Simulation summary

Ca4GeTe3Se2 [P1] / PET-OMAD-S (machine-learned potential) / G_Hill: 26.35 GPa / Young's modulus (Voigt–Reuss–Hill average): 65.09 GPa / frequency of the highest optical mode at Γ in the computed cell: 197.0 cm-1 / ΔE_mix vs. I4 Ca4GeSe5 and I4 Ca4GeTe5: 21.03 meV atom⁻¹ / ν (Hill average): 0.235 / polycrystalline longitudinal sound velocity: 4.098 km/s
Ca3Zn8In3 [C2/m], Ga(In) (8-fold site), 1/6 substitution / r²SCAN / substitutional energy: 0.02 eV
magnesium orthogermanate [Pbam] / WC / calculated max. energy gap near EF: 3.463 eV / calculated electronic gap between occupied and empty levels: 3.463 eV; vs expt.: Mg2GeO4 (spinel, Fd-3m): optical gap = 5.1 eV (film, spectroscopic ellipsometry)
(110)-oriented TiTaMo2 surface [P4mm], thickness t = 11.1 Å / r2SCAN+SOC (remark: doubtful: it includes the strain energy of another functional's geometry) / surface energy γ: 2.57 J m⁻²
AuSnSb2 [I-42d] / PBEsol+D3(BJ) (remark: doubtful: it includes the strain energy of another functional's geometry) / formation energy: 0.14 eV per atom
(100)-oriented Cs2HgSnTe4 surface [I-42m], thickness t = 4.5 Å / LDA / conduction band minimum below the vacuum level: 3.66 eV
Ca3Sb2P [P63] / HSE06 / density of states N(E) averaged over approximately EF ± 0.4 eV: 0.131 states/eV per atom
Sc7In [Fm-3m] / PBEsol (remark: doubtful: the average over energy may be far from the value at the Fermi level itself, and can even change the other way) / density of states N(E) averaged over approximately EF ± 0.4 eV: 1.562 states/eV per atom
Hf4Bi2SbP [P-3m1], Ga substituting for Sb, 1 in 4 / PBEsol / density of states N(E) averaged over approximately EF ± 0.4 eV: 0.414 states/eV per atom
MgSn2As2 [R-3m] / rVV10 / atomic volume: 25.6 Å3/atom
Si3As4 [P-43m], Sn(As), 1/16 substitution / r²SCAN / substitutional energy: 1.11 eV
TiCoAl2, (11-20) film, about 8 Å thick (on the ordered crystal's own axes), with Cu for the outermost Al / PBEsol / density of states N(E) averaged over approximately EF ± 0.2 eV: 1.103 states/eV per atom / DOS spin polarization near EF: -21.84 % / maximum atom-resolved spin moment: 1.466 μ_B
(100)-oriented BaTiNiAs2 surface [I-4m2], thickness t = 8.0 Å / r²SCAN / maximum atom-resolved spin moment: 0.737 μ_B
(110)-oriented Au2AgAl surface [P4/mmm], thickness t = 8.7 Å / r2SCAN+D3(BJ) (remark: doubtful) / density of states N(E) averaged over approximately EF ± 0.2 eV: 0.312 states/eV per atom
Mg2ScPd3 [P4/mmm], neutral Mg vacancy, 48-atom cell / PBEsol / density of states N(E) averaged over approximately EF ± 0.4 eV: 0.437 states/eV per atom
(10-10)-oriented EuHgPb surface [P63mc], thickness t = 17.2 Å / PBEsol / net spin moment: 2.36 μ_B/atom